First-principles data

When tetragonal SnTiO3 in P4mm, No. 99 is calculated with AM05, the Debye temperature derived from elastic moduli is 373.4 K. When ZrCoNi in Cmcm, No. 63 is calculated with HSE06, the Debye temperature derived from elastic moduli is 366.0 K. When CaAuO2 in Cmmm, No. 65 is calculated with GAM, the Debye temperature derived from elastic moduli is 308.1 K. When SrIrRu in Imma is calculated with r²SCAN, the Debye temperature derived from elastic moduli is 234.0 K. When MgZn4S3Se2 in I-4m2, No. 119 (on the lattice of CdZn4S3Se2) is calculated with PBEsol, the Debye temperature derived from elastic moduli is 306.0 K. We ran r²SCAN on Zn4MnSe4Te in I-4 and found that its Debye temperature derived from elastic moduli is 253.0 K. We ran r²SCAN on Ag5Au3 in P2/m and found that its Debye temperature derived from elastic moduli is 191.4 K. When Ta3Mo4 in R3m, No. 160 is calculated with PET-OMat-S (machine-learned potential), the Debye temperature derived from elastic moduli is 320.5 K. We ran PBEsol on KLuTe2 in P63/mmc and found that its Debye temperature derived from elastic moduli is 184.4 K. When Ca2MnS3 in P-3m1 (on the lattice of Ca2MgS3) is calculated with PBEsol, the Debye temperature derived from elastic moduli is 418.6 K. We ran PBEsol on lanthanum lutetium oxide (LaLuO3) in P3m1, No. 156 and found that its Debye temperature derived from elastic moduli is 271.3 K. We ran r²SCAN on Ta3PbC in Cmcm, No. 63 and found that its Debye temperature derived from elastic moduli is 261.0 K. When Li2HgSiS2Se2 in Fmm2 is calculated with LDA, the Debye temperature derived from elastic moduli is 233.9 K. We ran PBEsol on Ta2Nb3Pd in Cmmm, No. 65 and found that its Debye temperature derived from elastic moduli is 305.1 K. We ran HSE06 on CsRb3P2I10 in Pmm2, No. 25 and found that its Debye temperature derived from elastic moduli is 98.05 K. We ran PBEsol on BaPd2Ga in Pmmn, No. 59 and found that its Debye temperature derived from elastic moduli is 191.5 K.